We ran r²SCAN on Mg3 N4 Sr1 Ti1 in Cm, no. 8 and found that its effective mass of the electron polaron is 2.7 m_e.
When Ho1 P1 S1 in Pnma, no. 62 is calculated with r²SCAN, the effective mass of the electron polaron is 0.33 m_e.
When LiInW2O8 in C2/c is calculated with r²SCAN, the effective mass of the electron polaron is 9.3 m_e and the hole polaron effective mass is 7.7 m_e.
We ran r²SCAN on Ge1 O5 Sc2 in C2/c, no. 15 and found that its effective mass of the electron polaron is 2.4 m_e.
When Ba2 Bi2 O2 Se3 in C2/m, no. 12 is calculated with r²SCAN+rVV10 and r²SCAN, the effective mass of the electron polaron is 0.77 m_e.
When LaAu(CO3)2 in C2/c is calculated with r²SCAN, the effective mass of the electron polaron is 4.5 m_e.
When Ba2B10O17 in P-1 is calculated with r²SCAN, the effective mass of the electron polaron is 1.4 m_e.
When YScO3 in R-3 is calculated with r²SCAN, the effective mass of the electron polaron is 3.8 m_e.